{"compound": "ordered Cs0.5K2.5Sb", "space_group": "P3m1", "method": "rev-vdW-DF2", "remark": "doubtful: it includes the strain energy of another functional's geometry", "enthalpy of formation [eV atom⁻¹]": -0.45}
{"compound": "BaCoGa6", "space_group": "P4/mmm", "system": "at 15 GPa", "method": "rev-vdW-DF2", "electronic density of states near the Fermi level (within about 0.2 eV) [states/eV per atom]": 0.414}